## SrLa2O4 (space group Fd-3m, cubic)
derived from AMSET without the carriers' screening of phonons (r²SCAN's bands fitted to HSE06's, with spin-orbit coupling), and from the phonons' Boltzmann equation (r²SCAN) results
peak figure of merit with electrons at 900 K for the lattice scaled from 300 K: 0.1206

## AlThSbO6 (space group P312)
derived from AMSET without the carriers' screening of phonons (r²SCAN's bands fitted to HSE06's, with spin-orbit coupling), and from the phonons' Boltzmann equation (r²SCAN) results
peak figure of merit with electrons at 900 K for the lattice scaled from 300 K: 0.0345

## BaMg2P2 (space group P-3m1, trigonal)
derived from AMSET without the carriers' screening of phonons (r²SCAN's bands fitted to HSE06's, with spin-orbit coupling), and from the phonons' Boltzmann equation (r²SCAN) results
peak figure of merit with electrons at 900 K for the lattice scaled from 300 K: 0.569

## ordered Cd0.2Zn0.8Se0.8S0.2 (space group Imm2, orthorhombic)
derived from AMSET without the carriers' screening of phonons (r²SCAN's bands fitted to HSE06's, with spin-orbit coupling), and from the phonons' Boltzmann equation (r²SCAN) results
peak figure of merit with electrons at 900 K for the lattice scaled from 300 K: 0.152

## Lu2TeO6 (space group P42/mnm)
derived from AMSET without the carriers' screening of phonons (r²SCAN's bands fitted to HSE06's, with spin-orbit coupling), and from the phonons' Boltzmann equation (r²SCAN) results
peak figure of merit with electrons at 900 K for the lattice scaled from 300 K: 0.0447

## La(CN2)Br (space group P21/m)
derived from AMSET without the carriers' screening of phonons (r²SCAN's bands fitted to HSE06's, with spin-orbit coupling), and from the phonons' Boltzmann equation (r²SCAN) results
peak figure of merit with electrons at 900 K for the lattice scaled from 300 K: 0.245

## ordered Sn0.875Ge0.125O2 (space group Immm, orthorhombic)
derived from AMSET without the carriers' screening of phonons (r²SCAN's bands fitted to HSE06's, with spin-orbit coupling), and from the phonons' Boltzmann equation (r²SCAN) results
peak figure of merit with electrons at 900 K for the lattice scaled from 300 K: 0.0292

## BaLaCuTe3 (space group Pnma, orthorhombic)
derived from AMSET without the carriers' screening of phonons (r²SCAN's bands fitted to HSE06's, with spin-orbit coupling), and from the phonons' Boltzmann equation (r²SCAN+rVV10) results
peak figure of merit with electrons at 900 K for the lattice scaled from 300 K: 0.614

## ordered ZnTe0.8S0.2 (space group Imm2, orthorhombic)
derived from AMSET without the carriers' screening of phonons (r²SCAN's bands fitted to HSE06's, with spin-orbit coupling), and from the phonons' Boltzmann equation (r²SCAN) results
peak figure of merit with electrons at 900 K for the lattice scaled from 300 K: 0.169

## Na3InO3 (space group P-1)
derived from AMSET without the carriers' screening of phonons (r²SCAN's bands fitted to HSE06's, with spin-orbit coupling), and from the phonons' Boltzmann equation (r²SCAN) results
peak figure of merit with electrons at 900 K for the lattice scaled from 300 K: 0.1557

## NaAgGa2O4 (space group P-3m1, trigonal), temperature: 900, bands: hse06, carriers: electrons, doping: 19
derived from AMSET without the carriers' screening of phonons (r²SCAN's bands fitted to HSE06's, with spin-orbit coupling), and from the phonons' Boltzmann equation (r²SCAN) results
peak figure of merit with electrons at 900 K for the lattice scaled from 300 K: 0.0452

## β-Ga2O3 (space group C2/m, monoclinic)
derived from AMSET without the carriers' screening of phonons (r²SCAN's bands fitted to HSE06's, with spin-orbit coupling), and from the phonons' Boltzmann equation (r²SCAN) results
peak figure of merit with electrons at 900 K for the lattice scaled from 300 K: 0.0387